DFT results

m-HfO2 (010) slab in vacuum (P21/c, 6 cation layers), bare | one-shot HSE06 on r2SCAN+rVV10 orbitals and geometries (remark: not checked against measurements; the k-mesh can miss a band edge) | mean IE of the two faces: 9.11 eV | EA (average of both surfaces): 3.47 eV | theoretical band gap (counting any surface states): 5.64 eV